At the r2SCAN+rVV10 level, antipolar orthorhombic (Pbca) ZrO2 with La on 12.5% of the cation sites and W on 6.25% of the cation sites (stress-free, one quasi-random Zr26La4W2O64 cell) shows a Q<sub>Bader</sub>(La), mean of 2.16 e, a Q<sub>Bader</sub>(Zr), mean of 2.68 e, a Q<sub>Bader</sub>(W), mean of 3.11 e and a Q<sub>Bader</sub>(O), mean of -1.32 e. According to r2SCAN+rVV10, antipolar orthorhombic (Pbca) ZrO2 with La on 9.38% of the cation sites and V on 9.38% of the cation sites (stress-free, one quasi-random Zr26La3V3O64 cell) has a Q<sub>Bader</sub>(La), mean of 2.15 e, a Q<sub>Bader</sub>(Zr), mean of 2.68 e, a Q<sub>Bader</sub>(V), mean of 2.33 e and a Q<sub>Bader</sub>(O), mean of -1.30 e. At the r2SCAN+rVV10 level, (La, V)-codoped t-ZrO<sub>2</sub> (P42/nmc) with dopants on 3.12% and 3.12% of cation sites, respectively (stress-free, one quasi-random Zr30LaVO64 cell) shows a Q<sub>Bader</sub>(La), mean of 2.15 e, a Q<sub>Bader</sub>(Zr), mean of 2.70 e, a Q<sub>Bader</sub>(V), mean of 2.31 e and a Q<sub>Bader</sub>(O), mean of -1.33 e.